Compound  System  Theory  Remark  Core-level Ta 4f7/2 binding energy (from the Fermi level, calibrated to one measured line) [eV]
uncovered, distorted (100) face of TaN in its cubic phase  surface Ta atom (bonded to 5 N, and to C of the adsorbate; 0.6 Å below the adsorbate-free surface's top heavy atom; one of 3 alike) beside intact adsorbed aniline, at a coverage of 0.65/nm²  r2SCAN ΔSCF on r2SCAN+rVV10 geometries  its lab check passed, but had no case like this; the thin slab distorts; the surface is metastable, as it has a lower form; the slab is probably too thin, so it may be 0.4 eV off; its calibration, in a metal, may not carry over  23.90